Calculated properties

* Ra4Hf3TiO12 (P4/mmm), carriers: holes: hybrid DFT (HSE06) minimum effective mass of holes over all directions (HSE06 w/o SOC) 2.65 m0, maximum directional hole effective mass (HSE06, without spin–orbit coupling) 11.4 m0, assured DOS mass m_d* for holes from non-SOC HSE06 2.23 m0, valence-band N_v*K* (HSE06 hybrid functional, w/o SOC) 3.7, assured hole complexity factor calculated with the HSE06 hybrid functional neglecting spin–orbit coupling 1.9, non-SOC HSE06 minimum direct energy separation between VB and VB−1 near the valence band top 0.00 eV